First-principles data

- C2H4 adsorbed on Pt(111): rev-vdW-DF2 shortest bond from adsorbate C to surface Pt 2.11 Å, C-H bond length within the adsorbate 1.10 Å, C-C bond length within the adsorbate 1.49 Å